According to HSE06 on r2SCAN geometries, an O atom (bonded to 1 In and 2 Ga; 3.32 Å from the defect) at interstitial H (charge -1; as a hydroxyl; nearest metals Ga at 2.2 Å, Ga at 2.7 Å, Ga at 2.7 Å, Ga at 2.8 Å and In at 3.0 Å) in amorphous In-Ga-Zn oxide (In:Ga:Zn = 1:4:1) (remark: such values missed their lab check; a learned potential made the glass; metals trap two of the electrons, and in HSE06 such forms are almost never as stable as charge +1; includes a lasting rearrangement of the glass) has a C_Q (e²qQ/h) of ¹⁷O of 5.16 MHz.

According to DFT (r2SCAN), an O atom (bonded to 4 Zn; 2.75 Å from the defect) at an O vacancy holding two H (charge +2; as one H on metal and a hydroxyl; the missing O was bonded to 1 Ga and 3 Zn; nearest metals Ga at 1.7 Å, Zn at 2.3 Å, Zn at 2.8 Å, Zn at 3.0 Å and Zn at 3.4 Å) in amorphous gallium-zinc oxide (1:2 Ga:Zn) (remark: such values missed their lab check; a learned potential made the glass) has a C_Q (e²qQ/h) of ¹⁷O of -1.81 MHz and a ηQ of 0.38.

At the HSE06 on r2SCAN geometries level, an O atom (bonded to 1 Ga and 2 Zn; 3.40 Å from the defect) at an O vacancy with one H 2.6 Å away (charge -1; as H on metal; the missing O was bonded to 3 Ga; the metals nearest to the vacant site are Ga at 1.4 Å, Ga at 1.6 Å, Ga at 2.2 Å, Ga at 3.4 Å and Zn at 3.4 Å) in amorphous gallium-zinc oxide (2:1 Ga:Zn) (remark: such values missed their lab check; a learned potential made the glass; metals trap two of the electrons) shows a C_Q (e²qQ/h) of ¹⁷O of -4.04 MHz.

At the HSE06 on r2SCAN geometries level, an O atom (bonded to 3 Ga; 3.51 Å from the defect) at an O vacancy (charge +2; the missing O was bonded to 3 Ga; nearest metals Ga at 2.1 Å, Ga at 2.2 Å, Ga at 3.0 Å, Ga at 3.1 Å and Ga at 3.3 Å) in glassy Ga2O3 (remark: such values missed their lab check; a learned potential made the glass) shows a C_Q (e²qQ/h) of ¹⁷O of 6.24 MHz.

At the HSE06 on r2SCAN geometries level, an O atom (bonded to 2 In and 1 Ga at 1.83 to 2.16 Å) in amorphous oxide with a metal composition of In:Ga:Zn = 1:2:1 (defect-free, quenched sample 7) (remark: such values missed their lab check; a learned potential made the glass) shows a C_Q (e²qQ/h) of ¹⁷O of 5.76 MHz.

At the DFT (r2SCAN) level, an O atom (neighbours Zn at 1.86 Å (which has 3 O), Zn at 1.95 Å (4 O), Zn at 2.02 Å (4 O), Zn at 2.12 Å (5 O); 2.69 Å from the defect) at an O vacancy (charge +2; the missing O was bonded to 1 In and 3 Zn; nearest metals Zn at 2.2 Å, Zn at 2.4 Å, Zn at 2.4 Å, In at 2.6 Å and Zn at 3.1 Å) in amorphous In-Zn oxide (In:Zn = 1:3) (remark: such values missed their lab check; a learned potential made the glass) shows a C_Q (e²qQ/h) of ¹⁷O of 3.39 MHz and a ηQ of 0.76.

According to DFT (r2SCAN), an O atom (bonded to 2 In and 1 Zn; 2.64 Å from the defect) at interstitial H (charge -1; as H on metal; nearest metals Zn at 1.7 Å, Zn at 1.7 Å, Zn at 2.6 Å, In at 2.6 Å and In at 3.3 Å) in amorphous indium-zinc oxide (1:5 In:Zn) (remark: such values missed their lab check; a learned potential made the glass; usually not the lowest form at this charge; the sign means little, as η is near 1) has a C_Q (e²qQ/h) of ¹⁷O of -4.78 MHz and a ηQ of 0.99.

At the LAK on r2SCAN geometries level, an O atom (bonded to 3 In and 1 Zn; 3.87 Å from the defect) at an O vacancy (charge +2; the missing O was bonded to 4 In and 1 Zn; nearest metals Zn at 2.3 Å, In at 2.4 Å, In at 2.4 Å, In at 2.5 Å and In at 2.8 Å) in amorphous In-Zn oxide (In:Zn = 2:1) (remark: such values missed their lab check; a learned potential made the glass; includes a lasting rearrangement of the glass) shows a C_Q (e²qQ/h) of ¹⁷O of -1.14 MHz.

At the HSE06 on r2SCAN geometries level, an O atom (bonded to 2 In and 1 Ga; 2.47 Å from the defect) at an O vacancy (charge +2; the missing O was bonded to 2 In and 1 Ga; nearest metals Ga at 2.2 Å, In at 2.5 Å, Ga at 2.5 Å, In at 2.9 Å and In at 3.5 Å) in amorphous indium-gallium oxide (1:2 In:Ga) (remark: such values missed their lab check; a learned potential made the glass) shows a C_Q (e²qQ/h) of ¹⁷O of 5.93 MHz.

At the HSE06 on r2SCAN geometries level, an O atom (bonded to 2 In and 1 Ga; 3.54 Å from the defect) at an O vacancy holding two H (charge +2; as one H on metal and a hydroxyl; the missing O was bonded to 3 In and 1 Ga; nearest metals In at 2.0 Å, In at 2.2 Å, Ga at 2.4 Å, In at 2.8 Å and In at 3.8 Å) in amorphous In-Ga oxide (In:Ga = 1:1) (remark: such values missed their lab check; a learned potential made the glass; the sign means little, as η is near 1) shows a C_Q (e²qQ/h) of ¹⁷O of 4.39 MHz.

At the DFT (r2SCAN) level, an O atom (bonded to 3 In and 1 Zn at 2.14 to 2.44 Å) in amorphous indium-zinc oxide (5:1 In:Zn) (defect-free, quenched sample 4) (remark: such values missed their lab check; a learned potential made the glass) shows a C_Q (e²qQ/h) of ¹⁷O of 3.56 MHz and a ηQ of 0.88.

According to LAK on r2SCAN geometries, an O atom (bonded to 1 In and 3 Zn; 3.99 Å from the defect) at interstitial H (charge -1; as H on metal; nearest metals Zn at 1.6 Å, In at 1.9 Å, Zn at 2.1 Å, Zn at 2.6 Å and Zn at 3.2 Å) in amorphous indium-zinc oxide (1:2 In:Zn) (remark: such values missed their lab check; a learned potential made the glass; usually not the lowest form at this charge) has a C_Q (e²qQ/h) of ¹⁷O of -1.98 MHz.

At the HSE06 on r2SCAN geometries level, an O atom (bonded to 3 In at 2.12 to 2.16 Å) in glassy In2O3 (defect-free, quenched sample 6) (remark: such values missed their lab check; a learned potential made the glass) shows a C_Q (e²qQ/h) of ¹⁷O of 4.33 MHz.

At the LAK on r2SCAN geometries level, an O atom (bonded to 2 In and 2 Ga; to 2 In and 1 Ga without the defect; 3.21 Å from the defect) at an O vacancy (charge 0; the missing O was bonded to 2 In and 1 Ga; nearest metals In at 1.7 Å, In at 1.9 Å, Ga at 2.6 Å, Ga at 3.1 Å and Ga at 3.4 Å) in amorphous oxide with a metal composition of In:Ga:Zn = 3:2:1 (remark: such values missed their lab check; a learned potential made the glass) shows a C_Q (e²qQ/h) of ¹⁷O of -2.75 MHz.

At the HSE06 on r2SCAN geometries level, an O atom (bonded to 1 In and 2 Ga; 3.86 Å from the defect) at interstitial H (charge -1; as a hydroxyl; nearest metals Zn at 2.4 Å, Zn at 2.4 Å, Zn at 2.4 Å, Ga at 2.6 Å and In at 2.7 Å) in amorphous In-Ga-Zn oxide (In:Ga:Zn = 1:3:2) (remark: such values missed their lab check; a learned potential made the glass; metals trap two of the electrons, and in HSE06 such forms are almost never as stable as charge +1; includes a lasting rearrangement of the glass) shows a C_Q (e²qQ/h) of ¹⁷O of 5.41 MHz.

At the DFT (r2SCAN) level, an O atom (bonded to 2 In and 2 Ga at 2.11 to 2.21 Å) in amorphous indium-gallium oxide (2:1 In:Ga) (defect-free, quenched sample 6) (remark: such values missed their lab check; a learned potential made the glass) shows a C_Q (e²qQ/h) of ¹⁷O of -2.77 MHz and a ηQ of 0.83.

At the LAK on r2SCAN geometries level, an O atom (bonded to 4 In; 3.00 Å from the defect) at interstitial H (charge +1; as a hydroxyl; nearest metals In at 2.6 Å, Zn at 2.6 Å, In at 2.6 Å, In at 2.7 Å and In at 3.2 Å) in amorphous indium-zinc oxide (1:1 In:Zn) (remark: such values missed their lab check; a learned potential made the glass) shows a C_Q (e²qQ/h) of ¹⁷O of 1.34 MHz.

According to DFT (r2SCAN), an O atom (bonded to 1 In, 1 Ga and 1 Zn at 1.79 to 2.13 Å) in amorphous oxide with a metal composition of In:Ga:Zn = 2:1:3 (defect-free, quenched sample 3) (remark: such values missed their lab check; a learned potential made the glass) has a C_Q (e²qQ/h) of ¹⁷O of 4.67 MHz and a ηQ of 0.71.

According to DFT (r2SCAN), an O atom (bonded to 4 In; 3.43 Å from the defect) at an O vacancy (charge +2; the missing O was bonded to 3 In; nearest metals In at 2.2 Å, In at 2.5 Å, In at 3.1 Å, Ga at 3.5 Å and In at 3.5 Å) in amorphous oxide with a metal composition of In:Ga:Zn = 3:1:1 (remark: such values missed their lab check; a learned potential made the glass) has a C_Q (e²qQ/h) of ¹⁷O of -1.81 MHz and a ηQ of 0.72.

At the LAK on r2SCAN geometries level, an O atom (bonded to 1 In, 1 Ga and 2 Zn; to 2 In, 1 Ga and 1 Zn without the defect; 3.39 Å from the defect) at an O vacancy (charge 0; the missing O was bonded to 2 In and 2 Zn; nearest metals In at 1.9 Å, In at 1.9 Å, Zn at 2.2 Å, Zn at 2.3 Å and Ga at 3.4 Å) in a-InGaZnO4 (cooling rate 3 K/ps) (remark: such values missed their lab check; a learned potential made the glass) shows a C_Q (e²qQ/h) of ¹⁷O of -3.22 MHz.

According to HSE06 on r2SCAN geometries, an O atom (bonded to 1 In, 1 Ga and 1 Zn; 2.92 Å from the defect) at an O vacancy holding one H (charge -1; as H on metal; the missing O was bonded to 1 In, 1 Ga and 2 Zn; nearest metals Zn at 1.8 Å, Zn at 1.9 Å, Ga at 2.1 Å, In at 2.4 Å and In at 3.4 Å) in amorphous oxide with a metal composition of In:Ga:Zn = 2:3:1 (remark: such values missed their lab check; a learned potential made the glass; metals trap two of the electrons, and in HSE06 such forms are almost never as stable as charge +1) has a C_Q (e²qQ/h) of ¹⁷O of 4.58 MHz.

At the LAK on r2SCAN geometries level, an O atom (bonded to 3 Ga; 1.73 Å from the defect) at interstitial H (charge +1; as a hydroxyl; nearest metals Ga at 2.3 Å, In at 2.4 Å, Ga at 2.5 Å, In at 2.7 Å and Ga at 2.8 Å) in amorphous indium-gallium oxide (1:5 In:Ga) (remark: such values missed their lab check; a learned potential made the glass) shows a C_Q (e²qQ/h) of ¹⁷O of 5.34 MHz.

At the DFT (r2SCAN) level, an O atom (bonded to 1 Ga and 2 Zn at 1.86 to 1.93 Å) in amorphous Ga-Zn oxide (Ga:Zn = 5:1) (defect-free, quenched sample 4) (remark: such values missed their lab check; a learned potential made the glass) shows a C_Q (e²qQ/h) of ¹⁷O of 5.32 MHz and a ηQ of 0.56.

According to LAK on r2SCAN geometries, an O atom (bonded to 1 In, 1 Ga and 1 Zn; 3.25 Å from the defect) at an O vacancy holding two H (charge +2; as one H on metal and a hydroxyl; the missing O was bonded to 1 In, 1 Ga and 2 Zn; nearest metals Zn at 2.0 Å, Zn at 2.0 Å, In at 2.2 Å, Ga at 2.4 Å and Zn at 3.4 Å) in amorphous oxide with a metal composition of In:Ga:Zn = 1:1:2 (remark: such values missed their lab check; a learned potential made the glass) has a C_Q (e²qQ/h) of ¹⁷O of 4.07 MHz.

At the LAK on r2SCAN geometries level, an O atom (of a hydroxyl; neighbours Zn at 1.96 Å (which has 4 O), Zn at 2.00 Å (4 O), Zn at 2.21 Å (4 O); H at 0.979 Å; 0.98 Å from the defect) at interstitial H (charge +1; as a hydroxyl; nearest metals Zn at 2.4 Å, Zn at 2.4 Å, Zn at 2.6 Å, Ga at 2.8 Å and Zn at 2.8 Å) in amorphous In-Ga-Zn oxide (In:Ga:Zn = 1:3:6) (remark: such values missed their lab check; a learned potential made the glass; includes a lasting rearrangement of the glass) shows a C_Q (e²qQ/h) of ¹⁷O of -5.45 MHz and a ηQ of 0.42.

According to HSE06 on r2SCAN geometries, an O atom (bonded to 3 Ga and 1 Zn; to 2 Ga and 1 Zn without the defect; 3.81 Å from the defect) at interstitial H (charge -1; as a hydroxyl; nearest metals Zn at 2.6 Å, Ga at 2.6 Å, Zn at 2.7 Å, Zn at 2.8 Å and Ga at 2.9 Å) in amorphous gallium-zinc oxide (1:1 Ga:Zn) (remark: such values missed their lab check; a learned potential made the glass; metals trap two of the electrons) has a C_Q (e²qQ/h) of ¹⁷O of 1.59 MHz.

According to DFT (r2SCAN), an O atom (bonded to 3 Ga at 1.85 to 2.06 Å) in amorphous indium-gallium oxide (3:1 In:Ga) (defect-free, quenched sample 8) (remark: such values missed their lab check; a learned potential made the glass) has a C_Q (e²qQ/h) of ¹⁷O of 5.03 MHz and a ηQ of 0.19.

According to LAK on r2SCAN geometries, an O atom (bonded to 2 In and 2 Zn; 3.10 Å from the defect) at interstitial H (charge -1; as H on metal; nearest metals Zn at 1.7 Å, In at 1.9 Å, Zn at 2.2 Å, Zn at 3.3 Å and In at 3.5 Å) in amorphous oxide with a metal composition of In:Ga:Zn = 5:1:6 (remark: such values missed their lab check; a learned potential made the glass; usually not the lowest form at this charge; the sign means little, as η is near 1) has a C_Q (e²qQ/h) of ¹⁷O of -2.64 MHz.

According to DFT (r2SCAN), an O atom (bonded to 2 In and 1 Ga; 3.01 Å from the defect) at an O vacancy with one H 4.0 Å away (charge -1; as H on metal; the missing O was bonded to 4 In; the metals nearest to the vacant site are In at 1.7 Å, In at 1.9 Å, In at 2.0 Å, Zn at 3.7 Å and Ga at 3.8 Å) in amorphous In-Ga-Zn oxide (In:Ga:Zn = 4:1:1) (remark: such values missed their lab check; a learned potential made the glass; metals trap two of the electrons, and in HSE06 such forms are almost never as stable as charge +1) has a C_Q (e²qQ/h) of ¹⁷O of 5.15 MHz and a ηQ of 0.41.